With ωB97M-V//PBE0-D3(BJ), we obtain for the gas-phase reaction [MgMe2]2 → 2 MgMe2 (remark: not checked against measurements) a ΔG_rxn at 500 K and 1 bar of 30 kJ/mol and a ΔG_rxn at 700 K and 1 bar of 2 kJ/mol.